Simulation summary

At the PBEsol ΔSCF on r2SCAN+rVV10 geometries level, a Cl atom (bonded to Si, and to Si of the surface; Cl-Si 2.28 Å, Cl-surface Si 2.28 Å) of intact adsorbed SiCl4 on bare β-Si3N4(0001) (coverage 0.67 per nm²) (remark: not checked against measurements; the surface is metastable, as it has a lower form; at best metastable, as a reacted form is lower) shows a core-level Cl 2p3/2 binding-energy shift (relative to Cl bonded to Si in gaseous SiCl4) of -0.61 eV.
According to hybrid DFT (HSE06), YRhGa in Pnma (r2SCAN structure, axes b < a < c) has a ballistic conductance per area (across the (001) plane) of 0.224 ×10¹⁵ S/m², a ballistic conductance per area (across the (100) plane) of 0.455 ×10¹⁵ S/m², a ballistic conductance per area (across the (010) plane) of 0.628 ×10¹⁵ S/m², a ballistic conductance per area (across the (110) plane) of 0.624 ×10¹⁵ S/m², a ballistic conductance per area (across the (101) plane) of 0.376 ×10¹⁵ S/m² and a ballistic conductance per area (across the (011) plane) of 0.561 ×10¹⁵ S/m².
At the rev-vdW-DF2//r2SCAN+rVV10 level, the reaction Hf(MeCp)2Me(OMe) → Hf(MeCp)2(OMe)* + Me* (Hf(MeCp)2Me(OMe) = methoxo(methyl)bis(methylcyclopentadienyl)hafnium) at a full inhibitor layer of trimethoxy(propyl)silane (bound by Si(nPr)(OMe)3 → SiC5H13O2* + CH2O* + ½ H2; 2.0 per nm²) on bare W(110) (1.48 nm² cell) (remark: not checked against measurements; a product has no bond to the surface, and might desorb; the inhibitors move aside, over an unknown barrier) shows a reaction energy (from the separated reactants to the adsorbed products) of -0.12 eV.
At the r2SCAN+rVV10 level, the reaction Cl(g) + H* → HCl(g) (abstraction by a radical) at a surface Si atom at a step's edge on stepped H-terminated 4H-SiC(000-1) surface with bilayer-high steps (2.62 nm² cell) (remark: not checked against measurements; a carrier lies partly on the slab's underside) shows a reaction energy (from the separated reactants to the separated products) of -0.71 eV.
At the PBE0-D3(BJ)//ωB97X-D3(BJ) level, the gas-phase dissociative ionization e⁻ + Nb(NtBu)(NEt2)3 → Nb(NEt2)3⁺ (rearranged) + NtBu + 2 e⁻ (remark: not checked against measurements) shows a thermochemical threshold energy at 0 K of 10.29 eV.
According to scalar-relativistic r2SCAN, the isolated neutral Ge–In diatomic system (lowest electronic state found, classical scattering by the repulsive part of the potential, Ge striking In at rest, by laboratory energy) (remark: not checked against measurements; the basis may hold a barely bound electron too tightly) has a nuclear stopping cross section (at 4898 eV) of 1970 eV Å².
At the ωB97X-D3(BJ) level, gaseous NiI (name: nickel monoiodide) shows a Ni-I distance of 2.369 Å.
At the ωB97M-V//r2SCAN+rVV10 level, CO2(ads) on dehydrated amorphous SiO2, 1.4 free OH per 100 Å², strained Si exposed (coverage 0.69 per nm², reacted: 1 of its O on 1 Si, its C on 1 O, inserted into a surface bond, and in the surface 1 Si-O bond opened and 1 Si-O bond formed) (remark: the same calculation in r2SCAN+rVV10 missed its lab check; one small patch, and a learned potential made the glass; the surface is metastable, as it has a lower form; other products may be lower) shows a reactive adsorption energy from the gas (negative if exothermic) of -0.97 eV.
At the rev-vdW-DF2 level, chain-C6 adsorbed on Si-terminated IrSi(011) (axes b < a < c) (chain-C6: a chain of bare carbon atoms) shows a net Bader charge on the adsorbate of -1.81 e, a work function change on adsorption (one adsorbate per 1.57 nm²) of 0.37 eV and a highest harmonic wavenumber of the adsorbate of 2047 cm-1.
According to rev-vdW-DF2, SiH2CH3* dissociation into CH3* and SiH2* on the Co/Si-terminated CoSi(100) surface has a C-Si distance in the transition state (breaking bond) of 2.31 Å, a magnitude of the transition state's imaginary frequency (rigid slab) of 221 cm-1, a net Bader charge on the adsorbate in the transition state of -0.13 e and a zero-point correction to the forward barrier of -0.07 eV.
At the PBE0-D3(BJ)//ωB97X-D3(BJ) level, the gas-phase dissociative electron attachment e⁻ + P(iPr)Cl2 → P(iPr)Cl + Cl⁻ (remark: not checked against measurements) shows a thermochemical threshold energy at 0 K of -0.07 eV.
At the DD-RSH-CAM level, W in an interstitial position (W(i)) in α-gallium oxide in R-3c (remark: a lower state may be missing; spin-orbit coupling matters here, and is left out; less sure for a partly filled d or f shell; an unsure finite-size correction; the host's gap may be too wide; this method missed its lab check) shows a transition level above valence band (+6/+5) of 2.78 eV and a transition level below conduction band (+6/+5) of 3.12 eV.